Simulation summary

crystal, symmetry, theory, elastic constant C33 [GPa], elastic constant C44 [GPa], Poisson's ratio (Hill average), longitudinal speed of sound in a polycrystal [km/s], transverse speed of sound in a polycrystal [km/s], elastic Debye temperature [K]
Zn2GeSiAs4, "I-4, #82", PBEsol, 107.7, 54.70, 0.255, 5.031, 2.886, 341.1